Calculated properties

Q: What does DFT (r2SCAN) give for Ti2MoAu in No. 123?
A: The cell parameter a is 3.227 Å and the lattice constant c is 6.239 Å.

Q: What does optB88-vdW give for Rh3GeBi2(100) in No. 36 (slab thickness = 11.6 Å) (remark: doubtful: it includes the strain energy of another functional's geometry)?
A: The E_surf is 0.81 J/m2.